formula; space group; case; method; result
Ru4Bi7Pb; Cm; -; PET-MAD-S 1.6 (machine-learned potential); bulk elastic modulus 97 GPa
monoclinic Al₃AsB₂P₄; Cm; (010) face, 3.6 Å thick film; r2SCAN meta-GGA; ionisation energy 5.78 eV